First-principles data

| Compound | Space group | Case | Theory | Remark | Electron work function [eV] |
|---|---|---|---|---|---|
| TaMn2Si | Fm-3m | (110) surface, 4.1 Å film | r²SCAN | doubtful | 4.4 |